First-principles data

Q: What does r²SCAN molecular dynamics give for the recoil ejection of NH from the surface of AlN(10-10) with one OH on each top Al and one H on each top N (NH launched as a whole with 10.84 eV along the outward normal, its N having 3 bonds to surface Al and lying 2.25 Å below the outermost atom, 0.93 nm² surface cell, T = 0 K, single trajectory)?
A: The NH center-of-mass kinetic energy along the surface normal at 4.67 fs is 9.09 eV, the NH center-of-mass kinetic energy along the surface normal at 10.19 fs is 5.16 eV, the NH center-of-mass kinetic energy along the surface normal at 17.66 fs is 2.37 eV, the NH center-of-mass kinetic energy along the surface normal at 28.11 fs is 1.18 eV, the NH center-of-mass kinetic energy along the surface normal at 42.34 fs is 0.78 eV and the NH center-of-mass kinetic energy along the surface normal at 61.73 fs is 0.26 eV.